hexagonal Li₃RuIr₆ [#187]
functional: r2SCAN+rVV10
magnetic moment per atom: 0.00 μ_B/atom